compound & space group & functional & result \\
\hline
tetragonal Sr2Au4Zn3In & #115 & r2SCAN & imaginary part of the interband dielectric function at 3 eV 4.7; imaginary part of the interband dielectric function at 5 eV 5.3 \\
triclinic IrTeSe2 & #1 & r2SCAN & imaginary part of the interband dielectric function at 0.5 eV 0.00; imaginary part of the interband dielectric function at 0.75 eV 0.21; imaginary part of the interband dielectric function at 1 eV 4.9; imaginary part of the interband dielectric function at 1.25 eV 8.3; imaginary part of the interband dielectric function at 1.5 eV 10; imaginary part of the interband dielectric function at 2 eV 15 \\
orthorhombic Sr2AgZn3 & #44 & r2SCAN & imaginary part of the interband dielectric function at 3 eV 3.1; imaginary part of the interband dielectric function at 5 eV 3.4 \\
rhombohedral Y2CoRu3 & #166 & r2SCAN & imaginary part of the interband dielectric function at 3 eV 15; imaginary part of the interband dielectric function at 5 eV 7.7 \\
tetragonal Y2Ti2Ge2N & #139 & r2SCAN & imaginary part of the interband dielectric function at 3 eV 11; imaginary part of the interband dielectric function at 5 eV 6.8 \\
tetragonal Ir2AuBe3 & #123 & r2SCAN & imaginary part of the interband dielectric function at 0.5 eV 33; imaginary part of the interband dielectric function at 0.75 eV 22; imaginary part of the interband dielectric function at 1 eV 28; imaginary part of the interband dielectric function at 1.25 eV 26; imaginary part of the interband dielectric function at 1.5 eV 14; imaginary part of the interband dielectric function at 2 eV 9.7 \\
Pd6AuBi & Fm-3m & r2SCAN & imaginary part of the interband dielectric function at 0.5 eV 70; imaginary part of the interband dielectric function at 0.75 eV 65; imaginary part of the interband dielectric function at 1 eV 62; imaginary part of the interband dielectric function at 1.25 eV 46; imaginary part of the interband dielectric function at 1.5 eV 35; imaginary part of the interband dielectric function at 2 eV 20 \\
rhombohedral Ag3TeSe & #155 & r2SCAN & imaginary part of the interband dielectric function at 3 eV 6.3; imaginary part of the interband dielectric function at 5 eV 7.4 \\
orthorhombic Ca3InBi2N & #71 & r2SCAN+rVV10 & imaginary part of the interband dielectric function at 3 eV 20; imaginary part of the interband dielectric function at 5 eV 7.3 \\
La4Ni3Ir & Pmm2 & r2SCAN & imaginary part of the interband dielectric function at 3 eV 15; imaginary part of the interband dielectric function at 5 eV 7.0 \\
YScCS & R3m & r2SCAN & imaginary part of the interband dielectric function at 0.5 eV 0.79; imaginary part of the interband dielectric function at 0.75 eV 5.1; imaginary part of the interband dielectric function at 1 eV 7.3; imaginary part of the interband dielectric function at 1.25 eV 7.1; imaginary part of the interband dielectric function at 1.5 eV 7.0; imaginary part of the interband dielectric function at 2 eV 8.5 \\
orthorhombic NiHfTe2 & #64 & r2SCAN+rVV10 & imaginary part of the interband dielectric function at 3 eV 8.4; imaginary part of the interband dielectric function at 5 eV 7.6 \\
rhombohedral Bi6O8F & #148 & r2SCAN & imaginary part of the interband dielectric function at 3 eV 0.81; imaginary part of the interband dielectric function at 5 eV 4.9 \\
MnFeCo2 & P4/mmm & r2SCAN & imaginary part of the interband dielectric function at 0.5 eV 45; imaginary part of the interband dielectric function at 0.75 eV 32; imaginary part of the interband dielectric function at 1 eV 25; imaginary part of the interband dielectric function at 1.25 eV 25; imaginary part of the interband dielectric function at 1.5 eV 26; imaginary part of the interband dielectric function at 2 eV 23 \\
hexagonal Ti6ZnSb2 & #189 & r2SCAN & imaginary part of the interband dielectric function at 3 eV 14; imaginary part of the interband dielectric function at 5 eV 8.1 \\
Ba4Pt2Au5 & P2/m & r2SCAN & imaginary part of the interband dielectric function at 3 eV 9.3; imaginary part of the interband dielectric function at 5 eV 5.8 \\
FeCo6Zn & P-6m2 & r2SCAN & imaginary part of the interband dielectric function at 3 eV 13; imaginary part of the interband dielectric function at 5 eV 5.0 \\
tetragonal CaAgIn5 & #123 & r2SCAN & imaginary part of the interband dielectric function at 0.5 eV 64; imaginary part of the interband dielectric function at 0.75 eV 53; imaginary part of the interband dielectric function at 1 eV 48; imaginary part of the interband dielectric function at 1.25 eV 41; imaginary part of the interband dielectric function at 1.5 eV 33; imaginary part of the interband dielectric function at 2 eV 17 \\
monoclinic Rb4AuBr7 & #12 & r2SCAN+rVV10 & imaginary part of the interband dielectric function at 3 eV 0.26; imaginary part of the interband dielectric function at 5 eV 0.32 \\
Y2MgAu4Zn3 & P-4m2 & r2SCAN & imaginary part of the interband dielectric function at 0.5 eV 115; imaginary part of the interband dielectric function at 0.75 eV 57; imaginary part of the interband dielectric function at 1 eV 29; imaginary part of the interband dielectric function at 1.25 eV 19; imaginary part of the interband dielectric function at 1.5 eV 15; imaginary part of the interband dielectric function at 2 eV 7.6 \\
hexagonal Y2Au3Ga6 & #189 & r2SCAN & imaginary part of the interband dielectric function at 0.5 eV 50; imaginary part of the interband dielectric function at 0.75 eV 48; imaginary part of the interband dielectric function at 1 eV 39; imaginary part of the interband dielectric function at 1.25 eV 25; imaginary part of the interband dielectric function at 1.5 eV 18; imaginary part of the interband dielectric function at 2 eV 22 \\
tetragonal Sc3RhAl2 & #123 & r2SCAN & imaginary part of the interband dielectric function at 0.5 eV 24; imaginary part of the interband dielectric function at 0.75 eV 18; imaginary part of the interband dielectric function at 1 eV 16; imaginary part of the interband dielectric function at 1.25 eV 22; imaginary part of the interband dielectric function at 1.5 eV 28; imaginary part of the interband dielectric function at 2 eV 26 \\
orthorhombic Y3Sc & #25 & r2SCAN & imaginary part of the interband dielectric function at 3 eV 9.6; imaginary part of the interband dielectric function at 5 eV 4.0 \\
NiCuAl & Pnma & r2SCAN & imaginary part of the interband dielectric function at 0.5 eV 46; imaginary part of the interband dielectric function at 0.75 eV 35; imaginary part of the interband dielectric function at 1 eV 26; imaginary part of the interband dielectric function at 1.25 eV 28; imaginary part of the interband dielectric function at 1.5 eV 20; imaginary part of the interband dielectric function at 2 eV 16 \\
SrLa2MgRh & P4/mmm & r2SCAN & imaginary part of the interband dielectric function at 0.5 eV 49; imaginary part of the interband dielectric function at 0.75 eV 40; imaginary part of the interband dielectric function at 1 eV 32; imaginary part of the interband dielectric function at 1.25 eV 22; imaginary part of the interband dielectric function at 1.5 eV 18; imaginary part of the interband dielectric function at 2 eV 14 \\
monoclinic Ca3NiSi3 & #12 & r2SCAN & imaginary part of the interband dielectric function at 0.5 eV 21; imaginary part of the interband dielectric function at 0.75 eV 15; imaginary part of the interband dielectric function at 1 eV 13; imaginary part of the interband dielectric function at 1.25 eV 15; imaginary part of the interband dielectric function at 1.5 eV 9.9; imaginary part of the interband dielectric function at 2 eV 14 \\
hexagonal IrNb4S8 & #194 & r2SCAN & imaginary part of the interband dielectric function at 0.5 eV 21; imaginary part of the interband dielectric function at 0.75 eV 17; imaginary part of the interband dielectric function at 1 eV 12; imaginary part of the interband dielectric function at 1.25 eV 7.6; imaginary part of the interband dielectric function at 1.5 eV 12; imaginary part of the interband dielectric function at 2 eV 8.7 \\
tetragonal Hf3Zn2Al & #123 & r2SCAN & imaginary part of the interband dielectric function at 3 eV 15; imaginary part of the interband dielectric function at 5 eV 8.7 \\
ScAgGe & P-6m2 & r2SCAN & imaginary part of the interband dielectric function at 3 eV 19; imaginary part of the interband dielectric function at 5 eV 8.1 \\
tetragonal LaRhPdAl2 & #129 & r2SCAN & imaginary part of the interband dielectric function at 0.5 eV 77; imaginary part of the interband dielectric function at 0.75 eV 54; imaginary part of the interband dielectric function at 1 eV 45; imaginary part of the interband dielectric function at 1.25 eV 31; imaginary part of the interband dielectric function at 1.5 eV 20; imaginary part of the interband dielectric function at 2 eV 17 \\
tetragonal La2SbO2 & #139 & r2SCAN & imaginary part of the interband dielectric function at 0.5 eV 0.13; imaginary part of the interband dielectric function at 0.75 eV 0.04; imaginary part of the interband dielectric function at 1 eV 0.04; imaginary part of the interband dielectric function at 1.25 eV 0.16; imaginary part of the interband dielectric function at 1.5 eV 0.15; imaginary part of the interband dielectric function at 2 eV 0.07 \\
cubic BaPt4Si12 & #204 & r2SCAN & imaginary part of the interband dielectric function at 0.5 eV 125; imaginary part of the interband dielectric function at 0.75 eV 67; imaginary part of the interband dielectric function at 1 eV 47; imaginary part of the interband dielectric function at 1.25 eV 26; imaginary part of the interband dielectric function at 1.5 eV 13; imaginary part of the interband dielectric function at 2 eV 10 \\